DFT results

Compound  Functional  RA product [fΩ m²]
Cu Σ5(210) GB (form II) + S_i (site 2)  LDA (SIESTA, on a learned potential's structure, single-ζ)  0.5843
a Σ19(116) grain boundary in Cu with C in hole 1 and S in hole 2 and C for its roomy atom and S for its tight atom  LDA (CP2K, on a learned potential's structure)  0.6971
(101̄1) GB in ruthenium decorated with C in void 1, in a supercell 2 times the size of the base cell  r²SCAN (our DFT code, on a learned potential's structure)  0.5326
a Σ5 twist (100) grain boundary in Mo with its roomy atom taken out, in a 2-fold cell  LDA (SIESTA, on a learned potential's structure, single-ζ)  0.951
Σ5(310) grain boundary in molybdenum with carbon segregated to interstitial site 1  LDA (SIESTA, on a learned potential's structure, single-ζ)  1.525
Σ3(112) grain boundary in W with B at interstitial site 1 and substitutional Si at the tight site, in a 2-fold supercell  LDA (SIESTA, unrelaxed, basis: double-ζ polarised, transmission mesh ang: 130)  1.457
Ru (202̄3) grain boundary with O at interstitial site 3  LDA (SIESTA, on a learned potential's structure, single-ζ)  0.8226
a Σ3(111) grain boundary in Cu, second form, with O in hole 1, in a 12-fold cell  LDA (CP2K, unrelaxed, minimal basis)  0.2296